Calculations on CaPdVO5 [P-1] (at T = 300 K) with r²SCAN yield a median free path (heat carriers) of 10 nm, a median speed (heat carriers) of 2.9 km/s and a median lifetime (heat carriers) of 3.6 ps.
Calculations on Y2MgMnO6 [P21/c] (at T = 600 K) with r²SCAN+U yield a median free path (heat carriers) of 25 nm, a median speed (heat carriers) of 3.8 km/s and a median lifetime (heat carriers) of 4.6 ps.
Calculations on SrSnV2O8 [C2/c] (at T = 600 K) with r²SCAN yield a median free path (heat carriers) of 3.1 nm, a median speed (heat carriers) of 2.5 km/s and a median lifetime (heat carriers) of 1.2 ps.
With r²SCAN+rVV10, we obtain for molybdenum sulfide selenide (MoSeS) [P-3m1] (at T = 300 K) a median free path (heat carriers) of 130 nm, a median speed (heat carriers) of 3.2 km/s and a median lifetime (heat carriers) of 31 ps.